Calculated properties

Task: estimate the DFT (r2SCAN) result for the metal atom (of those within 4 Å) whose 1s level changes most at an O vacancy (charge +2) in amorphous oxide with a metal composition of In:Ga:Zn = 1:4:1 (remark: such values missed their lab check; a learned potential made the glass; most sites include a lasting rearrangement of the glass).
Answer: largest magnitude of the ⁷¹Ga quadrupole coupling constant C_Q over 21 sites where the metal is Ga 62.4 MHz, 1σ scatter in the magnitude of C_Q(⁷¹Ga) over 21 sites occupied by Ga 14.2 MHz, mean abs. C_Q(⁷¹Ga), 16 GaO_4 sites 24.6 MHz and mean abs. C_Q(⁷¹Ga), 4 GaO_5 sites 15.8 MHz

Task: estimate the DFT (r2SCAN) result for a metal with a share of the trapped electrons at interstitial H (charge -1; with two electrons trapped on metals) in a-Ga2O3 (remark: such values missed their lab check; a learned potential made the glass; some sites may ionize in a larger cell; most sites include a lasting rearrangement of the glass).
Answer: mean abs(C_Q) of ⁷¹Ga for 60 sites with Ga as that atom 25.4 MHz, min abs(C_Q) of ⁷¹Ga for 60 sites with Ga as that atom 9.9 MHz, largest magnitude of the ⁷¹Ga quadrupole coupling constant C_Q over 60 sites where the metal is Ga 46.9 MHz, 1σ scatter in the magnitude of C_Q(⁷¹Ga) over 60 sites occupied by Ga 6.4 MHz, mean abs. C_Q(⁷¹Ga), 45 GaO_3 sites 25.7 MHz and mean abs. C_Q(⁷¹Ga), 14 GaO_4 sites 23.1 MHz

Q: What does HSE06 on r²SCAN geometries give for the nearest metal to an H on metal at an O vacancy holding two H (charge +2) in amorphous In-Ga oxide (In:Ga = 2:1) (remark: such values missed their lab check; a learned potential made the glass; some sites include a lasting rearrangement of the glass)?
A: The mean abs(C_Q) of ⁷¹Ga for 5 sites with Ga as that atom is 20.3 MHz, the min abs(C_Q) of ⁷¹Ga for 5 sites with Ga as that atom is 13.7 MHz, the largest magnitude of the ⁷¹Ga quadrupole coupling constant C_Q over 5 sites where the metal is Ga is 24.7 MHz and the 1σ scatter in the magnitude of C_Q(⁷¹Ga) over 5 sites occupied by Ga is 4.5 MHz.